First-principles data

Crystal, Space group, Case, Method, Remark, Result
unsupported (111) nanosheet comprising 5 cationic layers of orthorhombic Pca21-Hf0.5Zr0.5O2, -, "c-axis polarization, alternating hafnium and zirconium planes, uncovered surfaces", one-shot HSE06 on r2SCAN+rVV10 orbitals and geometries, not checked against measurements; the k-mesh can miss a band edge, "electron affinity (from the bulk band edge, polarization's positive face) 1.33 eV; electron affinity (from the bulk band edge, polarization's negative face) 3.23 eV"
gas-phase dissociative ionization e⁻ + HfF2(NMe2) → HfF(NMe2) + F⁺ + 2 e⁻, -, -, B2GP-PLYP-D3(BJ)//ωB97X-D3(BJ), not checked against measurements, thermochemical threshold energy at 0 K 24.11 eV
a-Ga-Zn-O (cation ratio Ga:Zn = 1:5), -, "Zn atom (bonded to 4 O; 4.00 Å from the defect) at interstitial H (charge -1; as H on metal; nearest metals Zn at 1.7 Å, Zn at 2.0 Å, Zn at 2.2 Å, Zn at 3.0 Å and Ga at 3.2 Å)", LAK on r2SCAN geometries, such values missed their lab check; a learned potential made the glass; usually not the lowest form at this charge, quadrupole coupling C_Q of ⁶⁷Zn -18.1 MHz
Cu, Fm-3m, Be at a substitutional site (Be_Cu), PBEsol + defect scattering theory, -, residual resistivity in the dilute limit 0.563 μΩ cm per at.%